compound  space group  theory  remark  enthalpy of mixing ΔH_mix from the I4/mcm end members Zr2Co and Zr2Ni [meV per atom]
tetragonal Zr4CoNi  I422, no. 97  LAK  doubtful: it includes the strain energy of another functional's geometry  12.45